{"compound": "TiSi2", "space_group": "#63", "system": "H diffusing interstitially", "method": "PBEsol on rescaled r2SCAN geometries", "remark": "not checked against measurements", "migration barrier for diffusion within the (010) plane (without zero-point energy) [eV]": 0.25, "migration barrier for diffusion within the (010) plane (with zero-point energy from r2SCAN) [eV]": 0.21}